Simulation summary

We ran HSE12 on AgPdSc (space group No. 194) and found that its calculated energy gap is 0.00 eV.

When NSeTa (space group No. 166) is calculated with PBEsol0, the calculated energy gap is 1.28 eV.

We ran DFT-PBEsol on Cd₄HgSe₂Te₃ (space group No. 44) and found that its volume per atom is 31.7 Å³/atom.

When GaN₃Sc₂ (space group No. 71) (biaxially strained by +1.2% in the (001) plane) is calculated with vdW-DF-cx, the calculated minimum vertical band gap is 1.746 eV.

When Ba2Mg (space group I4/mmm) (on the lattice of Ba2Al) is calculated with vdW-DF2 (remark: without LO-TO splitting), the top zone-centre optical mode is 154 cm^-1.

We ran DFT-PBEsol on As₄BrKO₆ (space group No. 191) (remark: without LO-TO splitting) and found that its top zone-centre optical mode is 786 cm^-1.

When Hf₂Te₆Ti (space group No. 164) is calculated with vdW-DF-cx, the electronic density of states near the Fermi level (within about 0.2 eV) is 0.402 states/eV per atom.

We ran DFT-PBEsol on CaCl₆Cs₂Sr (space group No. 225) and found that its Voigt-Reuss-Hill Poisson ratio ν_VRH is 0.293, its speed of sound (longitudinal, polycrystalline) is 3.670 km s⁻¹, its transverse acoustic velocity vT in polycrystalline form is 1.987 km s⁻¹ and its θD^el is 205.8 K.

When PbV₅ (space group No. 65) is calculated with RPA@r2SCAN (remark: doubtful: it includes the strain energy of another functional's geometry), the E_f is 0.11 eV per atom.

We ran DFT-PBEsol on AlBi₃Ga₃P (space group No. 25) and found that its E_f is 0.00 eV per atom.

When Cd₅Se₆Zn (space group No. 5) is calculated with DFT (LDA) (remark: doubtful: it includes the strain energy of another functional's geometry), the alloy formation enthalpy from the P6222 parent compounds ZnSe and CdSe is 5.895 meV per atom.

We ran DFT-PBEsol on Mo₂TaW (space group No. 123) (constrained to the WMo₂Cr lattice) and found that its electronic density of states near the Fermi level (within about 0.2 eV) is 0.431 states/eV per atom and its ⟨vF⟩ is 8.045 10⁵ m/s.